Within r2SCAN shifted to the HSE06 gap, LiNaSb2S4 (C2) is found to have a refractive index at 589 nm (along b) of 3.13, a refractive index at 589 nm (nearly perpendicular to the bc plane) of 3.24 and a refractive index at 589 nm (at 7° from c) of 3.59.
cerium uranium oxide (Ce2U3O10) (P-1) was studied in HSE06, where its calculated band gap equals 0.28 eV.
intermetallic Ca2IrGa3 (P6_3/mmc) was studied in r2SCAN, where its states at the Fermi level equals 0.39 per eV per atom.
Within r2SCAN, barium palladium bismuth phosphide (Ba2Pd6BiP) (Pmmn) is found to have a field gradient Vzz (Ba) of 3.60 ×10²¹ V/m², a field gradient's asymmetry (Ba) of 0.14, a quadrupole coupling size (Ba) of 20.5 MHz, a highest NQR line (Ba) of 10.3 MHz, a field gradient Vzz (Bi) of 16.2 ×10²¹ V/m² and a field gradient's asymmetry (Bi) of 0.84.
Within r2SCAN, intermetallic ScZrTiIn (P4/nmm) is found to have a field gradient Vzz (Sc) of -1.49 ×10²¹ V/m², a field gradient's asymmetry (Sc) of 0.07, a quadrupole coupling size (Sc) of 7.93 MHz, a highest NQR line (Sc) of 1.70 MHz, a field gradient Vzz (Zr) of -2.37 ×10²¹ V/m² and a field gradient's asymmetry (Zr) of 0.20.
francium rubidium mercury fluoride (Fr3RbHg2F9) (P-3m1) was studied in r2SCAN, where its states at Fermi level with spin-orbit coupling equals 0.21 per eV per atom.
Within r2SCAN, intermetallic Ag6Au5Zn (Immm) is found to have a volume of 17.1 Å³/atom.
Rb3Cs2AtO6 (C2/m) was studied in r2SCAN, where its nearest neighbours (At–O) equals 2.02 Å, its nearest neighbours (Rb–O) equals 2.80 Å and its nearest neighbours (Cs–O) equals 2.92 Å.
ZrHSCl (R3m) was studied in r2SCAN, where its r2SCAN gap without the coupling equals 2.44 eV.
Within r2SCAN, yttrium iridium fluoride (YIrF6) (R-3) is found to have a hole mass (in the ab plane) of 21 m_e and a hole mass (along c) of 8.4 m_e.
Sr3O6As (Cmc2_1) was studied in r2SCAN, where its nearest neighbours (As–O) equals 1.69 Å and its nearest neighbours (Sr–O) equals 2.37 Å.
intermetallic HfZrCoIr (F-43m) was studied in r2SCAN, where its permittivity at 633 nm (ε1) equals 6.0 and its permittivity at 633 nm (ε2) equals 14.
Ca2PtCu3Sn4 (P-4m2) was studied in r2SCAN, where its electrons per atom (filled shells, Pt 5d) equals 9.2, its band centre from the Fermi level (filled shells, Pt 5d) equals -3.47 eV, its electrons per atom (filled shells, Cu 3d) equals 9.8, its band centre from the Fermi level (filled shells, Cu 3d) equals -3.35 eV, its electrons per atom (filled shells, Sn 5s) equals 1.6 and its band centre from the Fermi level (filled shells, Sn 5s) equals -7.61 eV.
SnAgTeO6 (C2/c) was studied in r2SCAN, where its elastic constant (C44) equals 28.8 GPa, its elastic constant (C55) equals 27.2 GPa, its elastic constant (C66) equals 58.7 GPa, its elastic constant (C15) equals 1.7 GPa, its elastic constant (C25) equals 2.5 GPa and its elastic constant (C35) equals 11.0 GPa.
Within r2SCAN, Rb3OsO6H2 (P2_1/m) is found to have a nearest neighbours (O–H) of 0.97 Å, a nearest neighbours (Os–O) of 1.77 Å and a nearest neighbours (Rb–O) of 2.76 Å.
rubidium lanthanum cerium sulfide (Rb3La2CeS6) (C2/m) was studied in r2SCAN+rVV10, where its site moments (Ce) equals 0.99 μB.
Within r2SCAN+U, strontium iron oxide (Sr5Fe5O14) (Pmmm) is found to have a magnetisation of 0.14 T and a spin polarisation at Fermi level of 28 %.
Within r2SCAN+U+rVV10, strontium lead chromium chloride (SrPb2CrCl8) (P2/m) is found to have a field gradient Vzz (Sr) of 6.05 ×10²¹ V/m², a field gradient's asymmetry (Sr) of 0.16, a quadrupole coupling size (Sr) of 44.6 MHz, a highest NQR line (Sr) of 7.42 MHz, a field gradient Vzz (Pb) of 11.5 ×10²¹ V/m² and a field gradient's asymmetry (Pb) of 0.42.
intermetallic FeNiIrZn (I-4m2) was studied in r2SCAN, where its mean Bader charge (Fe) equals 0.68 e, its mean Bader charge (Ni) equals -0.03 e, its mean Bader charge (Ir) equals -1.05 e and its mean Bader charge (Zn) equals 0.41 e.
C6H6N2OS2 (P2_1) was studied in r2SCAN+rVV10, where its bulk over shear modulus equals 2.75, its longitudinal sound speed equals 3.48 km/s, its transverse sound speed equals 1.72 km/s, its mean sound speed equals 1.93 km/s, its Debye temperature equals 258 K and its minimum lattice thermal conductivity equals 0.77 W/(m K).
Within r2SCAN+U, magnesium manganese tin oxide (Mg2MnSnO6) (R3) is found to have a bulk modulus of 189 GPa.
Within r2SCAN, gamma′-Fe4N (Pm-3m) is found to have a wavelength (dip in reflectance) of 400 nm and a reflectance (dip in reflectance) of 43 %.
Within r2SCAN, Sr3Sn2 (P43212) is found to have a nearest neighbours (Sn–Sn) of 2.99 Å and a nearest neighbours (Sr–Sn) of 3.38 Å.
Within r2SCAN, intermetallic Zr2TiAg (P4/mmm) is found to have a width of hyperbolic range of 0.00 eV and a mean interband ε2 from 800 to 2500 nm of 46.
cesium zinc neptunium fluoride (Cs2Zn3NpF12) (R-3m) was studied in r2SCAN+U, where its electrons per atom (filled shells, Np 5f) equals 3.6, its band centre from the valence band top (filled shells, Np 5f) equals -1.29 eV, its electrons per atom (filled shells, F 2p) equals 5.7 and its band centre from the valence band top (filled shells, F 2p) equals -3.69 eV.
cesium calcium thorium telluride (Cs2CaThTe4) (P2/m) was studied in r2SCAN+rVV10, where its energy above hull equals 0.0 meV/atom, its cohesive energy equals 4.11 eV/atom, its density equals 5.30 g/cm³ and its formation energy with spin-orbit coupling equals -1.586 eV/atom.
strontium indium gallium fluoride (SrInGaF6) (P312) was studied in HSE06, where its calculated least direct gap equals 4.97 eV and its calculated band gap with spin-orbit coupling equals 4.77 eV.
MoW3Te2Se6 (P-6m2) was studied in r2SCAN+rVV10, where its field gradient Vzz (Mo) equals -2.95 ×10²¹ V/m², its field gradient's asymmetry (Mo) equals 0.00, its quadrupole coupling size (Mo) equals 1.57 MHz, its highest NQR line (Mo) equals 0.471 MHz, its field gradient Vzz (Te) equals -19.4 ×10²¹ V/m² and its field gradient's asymmetry (Te) equals 0.00.
manganese scandium indium oxide (Mn2ScInO6) (R3) was studied in r2SCAN+U, where its magnetisation equals 0.83 T.
Pt2NiAl (Fm-3m) was studied in r2SCAN, where its net magnetic moment equals 0.11 μB/atom.
Within r2SCAN, strontium platinum gallium germanide (SrPtGa2Ge) (Imm2) is found to have a states at Fermi level with spin-orbit coupling of 0.34 per eV per atom.
Within r2SCAN, titanium vanadium silicide (Ti2VSi6) (C222) is found to have a formation energy of -0.49 eV/atom.